| Crystal | Symmetry | Method | Remark | Magnetic moment [μB/atom] |
|---|---|---|---|---|
| TiTa3C | P2_1/m | DFT (PBEsol) | - | 0.0 |
| LiCuMgSiS4 | I-4 | DFT (r2SCAN) | - | 0.0 |
| Ni2Pd3Cu | C2/m | DFT (r2SCAN) | - | 0.5 |
| SnNb2O5 | P2/c | r2SCAN+rVV10 | the magnetic order is undecided | 0.0 |
| RuCu | P-3m1 | DFT (r2SCAN) | - | 0.0 |
| SrW4Ge | Pmma | DFT (r2SCAN) | - | 0.0 |
| LiZr8CoPd8Pb8 | P-42m | DFT (r2SCAN) | - | 0.0 |
| YNiCoO4 | P-1 | r2SCAN+U | - | 0.0 |
| La2Cu2Tc3O10 | P2_1/c | r2SCAN+U | - | 0.0 |
| Cs2ZnGe4S10 | I-4 | hybrid DFT (HSE06) | - | 0.0 |
| α-GeSe | Pnma | optB86b-vdW | - | 0.0 |
| HfTa2O7 | P2_1/c | r2SCAN+rVV10 | - | 0.0 |
| ZnMo2O5 | Immm | DFT (r2SCAN) | - | 0.0 |
| BaLaO2 | R-3m | DFT (r2SCAN) | the magnetic order is undecided | 0.0 |
| Na2C2 | Immm | LAK | - | 0.0 |
| LuZrO3F | R3m | DFT (r2SCAN) | - | 0.0 |
| Sc3Se3S | Cm | r2SCAN+rVV10 | - | 0.0 |
| Nb3Mn2Pd | I4_1/amd | DFT (r2SCAN) | - | 0.0 |
| Ru2Ag3As5 | P-1 | r2SCAN+rVV10 | - | 0.0 |
| AlHfVO6 | Pc | DFT (r2SCAN) | - | 0.0 |
| Al2B5 | P-3m1 | DFT (r2SCAN) | - | 0.0 |
| CuFeRh2O5 | Cmcm | r2SCAN+U | the magnetic order is undecided | 0.4 |
| LaTiSbS6 | P6_322 | r2SCAN+rVV10 | - | 0.0 |
| K3Ti2NH3OF15 | P1 | DFT (r2SCAN) | - | 0.0 |
| Co3Ir | P63/mmc | DFT (r2SCAN) | - | 1.6 |
| cubic perovskite BaZrO3 | - | r2SCANh | - | 0.0 |
| AlTaWO7 | P2_1 | r2SCAN+rVV10 | - | 0.0 |
| Mo7Si3 | I-4m2 | DFT (r2SCAN) | - | 0.0 |
| CuGe3 | Cmce | DFT (r2SCAN) | - | 0.0 |
| AlSnAsO4 | Pnma | r2SCAN+rVV10 | - | 0.0 |
| SrRh2Ge4 | P6_3/mmc | DFT (r2SCAN) | - | 0.0 |
| Ga5P3Se2S | Pmm2 | DFT (r2SCAN) | - | 0.0 |